{"compound": "hydroxylated bixbyite In2O3(111), with 3.4 bridging OH per nm²", "system": "surface In atom (bonded to 5 O, and to Br of the adsorbate; 1.6 Å below the adsorbate-free surface's top heavy atom) beside reacted HBr (split into Br (on In) and H (on O)), coverage 0.56 per nm²", "method": "r2SCAN+rVV10", "remark": "other products may be lower", "shortest In-O bond distance [Å]": 2.08, "longest In–O bond length [Å]": 2.34, "In(surface)-Br(adsorbate) bond distance [Å]": 2.65}